SnO2 (P42/mnm) with Se on 2.08% of the O sites (1.1×10²¹ cm⁻³), periodic array of neutral dopants, at the undoped r2SCAN lattice, site symmetry m, no spin-orbit coupling by HSE06 on r2SCAN geometries (remark: not checked against measurements; another form is close in energy, and other methods may prefer it) -> calculated mean energy of the lowest impurity band in the gap (above the valence band edge) 0.49 eV, calculated bottom of the lowest impurity band in the gap (above the valence band edge) 0.43 eV, calculated top of the lowest impurity band in the gap (above the valence band edge) 0.57 eV, filling of the lowest impurity band in the gap 100 %, share on Se of the lowest impurity band in the gap 27 %, share on Se's neighbors of the lowest impurity band in the gap 11 %
amorphous SiO2 with 4.1 Si-CH3 per nm², etch step (*O)3Si(CH3) + HF(g) + NH3(g) → (*O)3SiF + CH4(g) + NH3(g) (HF replacing CH3, with NH3 as the proton's relay), at the Si that starts bonded to O at 1.62, O at 1.64, O at 1.67 and C at 1.85 Å, whose 1.85 Å bond breaks, 1.45 nm² cell by HSE06-D3(BJ)//r2SCAN+rVV10 with a ωB97M-V cluster correction (remark: not checked against measurements; may include the release of crowding strain; one patch of a glass that a learned potential made; one site of one small amorphous model) -> reaction energy (from the separated reactants to the separated products) -1.61 eV, reaction energy (from the separated reactants to the adsorbed products, before desorption) -2.07 eV, desorption energy of both gaseous products 0.46 eV
the reaction CCN* → C2* + N* on Si-terminated TaSi2(10-12) by optB88-vdW//rev-vdW-DF2 (remark: the same calculation in rev-vdW-DF2 missed its lab check; the surface itself rearranges) -> activation barrier from the adsorbed reactant 1.17 eV
the reaction H2* → 2 H* on Ru(0001) precovered with 1.9 PhEt per nm², 1.59 nm² cell, PhEt: ethylbenzene by harmonic transition-state theory on RPBE//rev-vdW-DF2 -> log10 of the backward rate constant in s⁻¹ (300 °C, per site at unit coverages) 2.3, log10 of the reaction probability per collision from the gas (300 °C, if the layer doesn't block it) -3.3
amorphous InGaZnO4 (cooled at 270 K/ps), O atom (bonded to 1 In, 2 Ga and 1 Zn at 1.91 to 2.42 Å), defect-free, quenched sample 7 by DFT (r2SCAN) (remark: such values missed their lab check; a learned potential made the glass) -> quadrupole coupling C_Q of ¹⁷O -2.59 MHz, field-gradient asymmetry η 0.79
amorphous Al₂SiO₅ network, one H2O molecule by r2SCAN on r2SCAN+rVV10 geometries (remark: not checked against measurements; a learned potential made the glass; for the intact gas, which may also react with the glass; in some cells a lower path may be missing, or one of the path's saddles is unconfirmed, so the barrier may be too low) -> barrier to permeation (highest point of the easiest path through the glass, relative to the free gas, median over 5 cells) 1.05 eV, barrier to diffusion (highest point of the easiest path through the glass, relative to the lowest site, median over 5 cells) 2.09 eV
single Pt adatom on monolayer WSe₂ by transition-state theory on HSE06//r2SCAN+rVV10 with r2SCAN+rVV10's prefactor (remark: the same calculation in r2SCAN+rVV10 missed its lab check on barriers) -> rate per path of hopping in the easiest direction (25 °C) 4200 s⁻¹, rate per path of hopping in the easiest direction (100 °C) 290000 s⁻¹, rate per path of hopping in the easiest direction (250 °C) 3.7e+07 s⁻¹, rate per path of hopping in the easiest direction (400 °C) 5.4e+08 s⁻¹
TaCl₅ on fluorinated monoclinic HfO₂(1̄11) with 18.3 F/nm², adsorbed as the whole molecule, 0.76 per square nanometre by r2SCAN+rVV10 (remark: partly dissociated, with a bond stretched by over 18%; the surface is metastable, as it has a lower form; a bond of the surface opens) -> shortest bond from adsorbate Cl to surface Hf 2.46 Å, shortest bond from adsorbate Ta to surface F 2.07 Å, largest change in Ta-Cl bond length on adsorption 0.472 Å
amorphous In-Zn oxide (In:Zn = 1:1), Zn atom (bonded to 4 O at 1.90 to 2.13 Å), defect-free, quenched sample 3 by r2SCAN with semicore states (remark: such values missed their lab check; a learned potential made the glass) -> quadrupole coupling C_Q of ⁶⁷Zn 24.9 MHz
one N atom replacing one O atom in a-In₂O₃, O site with original O–In bond lengths of 2.12, 2.15, 2.17 and 2.47 Å, EF at the CBM, referenced to ½N₂ and ½O₂ by hybrid DFT (HSE06) (remark: a learned potential made the glass; not checked against measurements, and a related check on crystals missed; a single hole may be bound too weakly; one site in one model) -> formation energy (charge 0) 4.60 eV
isolated neutral C–Ta diatomic system, lowest-lying state found, classical elastic scattering, repulsive part of the interaction, Ta initially at rest, vs. C lab kinetic energy by scalar-relativistic r2SCAN (remark: not checked against measurements) -> nuclear stopping cross section (at 107 eV) 31.9 eV Å², nuclear stopping cross section (at 320 eV) 58.3 eV Å², nuclear stopping cross section (at 1066 eV) 97.1 eV Å², nuclear stopping cross section (at 3199 eV) 136 eV Å²
product complex of the gas-phase protolysis Ir(EtCp)(chd) + HI → Ir(chd)I + EtCpH, singlet; EtCpH: 1-ethylcyclopentadiene, chd: 1,3-cyclohexadiene by PW6B95-D3(BJ)//ωB97X-D3(BJ) (remark: not checked against measurements) -> enthalpy at 298 K relative to the separated reactants -56.4 kJ/mol
removal of one chlorine atom from an isolated TiCl₃I molecule to leave TiCl₂I by CCSD(T)//ωB97X-D3(BJ) (remark: not checked against measurements; some of this molecule's thresholds have a large triples correction) -> bond dissociation energy at 0 K 4.00 eV
hydroxylated m-ZrO₂(1̄11) with 4.5 bridging OH/nm², reaction C4H10O3P* + H2O → BuPO3H2 + OH* at a full inhibitor layer of butylphosphonic acid (bound by BuPO3H2 + OH* → PC4H10O3* + H2O; 4.5 per nm²), supercell area 1.33 nm², p_gas = 10 Pa by transition-state theory on HSE06-D3(BJ)//r2SCAN+rVV10 (remark: r2SCAN+rVV10 missed its lab check on layers' densities and losses; a higher saddle may lie on the way; the reference surface relaxed to a lower form) -> Arrhenius activation energy of the reaction from the adsorbed state (250 °C) 0.72 eV, log10 of the rate constant of the reaction from the adsorbed state in s⁻¹ (250 °C) 5.0, log10 of the reaction probability per collision (250 °C) -15.4
bare Cu(111) surface, inhibitor layer of diethyl sulfide (bound by Et2S → C4H9S* + ½ H2), grafting density 0.7 molecules/nm², 1.48 nm² simulation cell by r2SCAN+rVV10 -> fraction of the surface covered by the molecules' van der Waals spheres 0.22, diameter of the widest opening 8.3 Å, mean height of the molecules' top atoms above the surface 4.3 Å
gas-phase reaction InMe2(tBu) → InHMe2 + Me2C=CH2 by PBE0-D3(BJ) (remark: not checked against measurements) -> activation enthalpy at 298 K (one step) 147.6 kJ/mol, activation entropy at 298 K and 1 bar (one step) -32 J/(mol K)
Cl_Mo at the (112)[11̄0] STGB in C11b MoSi₂, 4.89 solute atoms/nm² by PBEsol + Landauer transport (remark: the same calculation in r2SCAN missed its lab check on pure metals' clean boundaries; the solute changed the boundary's structure; may not be converged; sensitive to the cell, as the crystal has few channels) -> specific resistance added to the clean boundary's 43.1 fΩ m², specific resistance 56.8 fΩ m², mean electron reflection probability 89.1 %, Landauer conductance per area 0.01570 ×10¹⁵ S/m²
ScGe₂ (Cmcm) by RPBE + Boltzmann transport (remark: the same calculation in r2SCAN missed its lab check) -> phonon-limited resistivity at 373 K (along a) 27.0 μΩ cm, phonon-limited resistivity at 373 K (along b) 37.7 μΩ cm, phonon-limited resistivity at 373 K (along c) 18.1 μΩ cm, phonon-limited resistivity at 373 K (averaged over directions) 25.2 μΩ cm
single Au adatom on the Au(100) surface by r2SCAN+rVV10 -> distance to the nearest Au atom (at its lowest site) 2.70 Å, height above the clean surface's outermost atom (at its lowest site) 1.55 Å, Bader charge (at its lowest site) -0.08 e, magnitude of its Hirshfeld spin moment (at its lowest site) 0.00 μB
gas-phase ion-pair formation e⁻ + Ru(CO)4(CNMe) → Ru(CO)3(CNMe)⁻ + CO⁺ + e⁻, CNMe: methyl isocyanide by r2SCAN-D4//ωB97X-D3(BJ) (remark: not checked against measurements) -> thermochemical threshold energy at 0 K 13.77 eV
Al₃Ti (I4/mmm), interstitial Ti, D0_22 structure by RPBE (remark: the same calculation in r2SCAN missed its lab check on diffusion in compounds; its lowest form is Ti on Al's site plus Al interstitial) -> migration barrier (in the basal plane) 1.66 eV, activation energy of diffusion, formation plus migration (in the basal plane, stoichiometric crystal at 300 °C) 4.98 eV, migration barrier counted from the lowest metastable state on its path (in the basal plane) 1.16 eV, saddle-point energy relative to the unreconstructed defect (in the basal plane) 0.61 eV, migration barrier (along c) 1.83 eV, activation energy of diffusion, formation plus migration (along c, stoichiometric crystal at 300 °C) 5.15 eV
anatase TiO₂ (I4₁/amd), pair made of a missing O atom and an Al-for-Ti substitution, charge +2, spin 1/2, about C1 symmetry, nucleus: O with 3 Ti at 1.92 to 2.00 Å, 2.73 Å from the atom with the most spin by r2SCAN on HSE06 geometries (remark: the defect's images may have set the spin's place; in a test radical the isotropic part was over 25% off the all-electron value) -> isotropic ¹⁷O hyperfine coupling a -9.92 MHz, axial ¹⁷O hyperfine coupling b (A∥ = a + 2b) -7.44 MHz
one Pd atom on free-standing pristine monolayer 1H-MoSe2 by r2SCAN+rVV10 (remark: not checked against measurements) -> barrier to pass through the sheet from where it lands 3.34 eV
P_W defect 4.6 Å below the W(100) surface by rev-vdW-DF2 (remark: this method missed its lab check on pure metals) -> substitution energy (P taken from gaseous PH3 minus 3/2 H2, W returned to solid W) 1.41 eV
cleavage of the Ge–O bond by HCl in water for the GeF₃-OSiH₃ cluster model of oxidized SiGe, 3 additional explicit water molecules, 1 M preassociated etchant, associative pathway by ωB97M-V/SMD//B3LYP-D4 (remark: this method missed its lab check) -> electronic energy of the fourth transition state relative to the separated reactants (H transfer) -85.8 kJ/mol, electronic energy of the fourth intermediate relative to the separated reactants (adduct) -85.0 kJ/mol, electronic energy of the fifth transition state relative to the separated reactants (Ge-O breaks) -64.8 kJ/mol, electronic energy of the product complex relative to the separated reactants -104.5 kJ/mol
reaction Ir(acac)3(g) + Al(CH3)3(g) → IrAl(s) + 6 C2H4(g) + 6 CO(g) + 3 H2(g), acac: acetylacetonate by RPBE//rev-vdW-DF2 (remark: this method missed its lab check, putting depositions too far uphill) -> electronic reaction energy 6.70 eV, reaction free energy with each gas at 1 bar (200 °C) -3.82 eV, reaction free energy with each gas at 1 bar (300 °C) -5.72 eV, reaction free energy with each gas at 1 bar (400 °C) -7.62 eV
H₂O(ad) + O(ad) → 2 OH(ad) on Mo₅Si₃(110) (Si termination) by harmonic transition-state theory on optB88-vdW//rev-vdW-DF2 (remark: the same calculation in rev-vdW-DF2 missed its lab check on barriers) -> log10 of the forward rate constant in s⁻¹ (200 °C, per site at unit coverages) 8.1, log10 of the forward rate constant in s⁻¹ (300 °C, per site at unit coverages) 8.7, log10 of the forward rate constant in s⁻¹ (400 °C, per site at unit coverages) 9.2, log10 of the backward rate constant in s⁻¹ (300 °C, per site at unit coverages) 6.2
bare Mo(100) following chlorine adsorption, 1.3 × 10¹⁴ cm⁻² Cl added, in-plane supercell area: 0.79 nm2 by r2SCAN+rVV10 (remark: a rebuilt layer, which a real surface needn't reach; from a provisional projection; r2SCAN+rVV10's magnetism here may be an artefact) -> mean ICOHP of the intact back bonds to Mo before the modification (surface Mo bonded to 1 Cl of the added atoms) -2.24 eV, mean ICOHP of the intact back bonds to Mo after the modification (surface Mo bonded to 1 Cl of the added atoms) -2.16 eV
aqueous cleavage of the Si-F bond of Si(SiH3)3-F (a cluster model of silicon after a halogen's etch) by HO2⁻ (keeping its O-O bond), explicit solvation by 3 further H2O, 1 mol dm⁻³ etchant, by an associative mechanism by PBE0-D3(BJ)/SMD//B3LYP-D4 (remark: this method missed its lab check) -> Gibbs energy of the reactant complex relative to the separated reactants (25 °C) 20.8 kJ/mol, Gibbs energy of the first transition state relative to the separated reactants (Si-O forms, 25 °C) 39.9 kJ/mol, Gibbs energy of the intermediate relative to the separated reactants (adduct, 25 °C) -21.6 kJ/mol, Gibbs energy of the second transition state relative to the separated reactants (Si-F breaks, 25 °C) 6.9 kJ/mol, Gibbs energy of the product complex relative to the separated reactants (25 °C) -16.9 kJ/mol
(CH₃)₃CNH₂ on N-terminated ε-TaN(101̄1) by optB88-vdW//rev-vdW-DF2 (remark: the same calculation in rev-vdW-DF2 missed its lab check on binding energies) -> harmonic free energy of adsorption at 10 Pa (200 °C) -0.73 eV, harmonic free energy of adsorption at 10 Pa (300 °C) -0.46 eV, harmonic free energy of adsorption at 10 Pa (400 °C) -0.20 eV
surface reaction C₂H₅(ads) + O(ads) → CH₃CH(ads) + OH(ads) on Ir(111) by harmonic transition-state theory on RPBE//rev-vdW-DF2 -> log10 of the forward rate constant in s⁻¹ (200 °C, per site at unit coverages) 1.2, log10 of the forward rate constant in s⁻¹ (300 °C, per site at unit coverages) 3.2, log10 of the forward rate constant in s⁻¹ (400 °C, per site at unit coverages) 4.7, log10 of the backward rate constant in s⁻¹ (300 °C, per site at unit coverages) 4.8
amorphous gallium zinc oxide with an atomic Ga:Zn ratio of 5:1, Zn atom (bonded to 4 O; 3.69 Å from the defect) at interstitial H (charge -1; as H on metal; nearest metals Ga at 1.6 Å, Ga at 2.5 Å, Ga at 2.8 Å, Ga at 3.0 Å and Ga at 3.3 Å) by DFT (r2SCAN) (remark: not checked against measurements; a learned potential made the glass; usually not the lowest form at this charge; without the cell's charged background, about 0.2 eV higher per unit of positive charge; with the core hole its sign may differ) -> initial-state Zn 1s binding-energy shift (relative to its element's mean in the defect-free film) -0.27 eV, initial-state Zn 1s binding-energy shift (relative to the same atom without the defect) -0.20 eV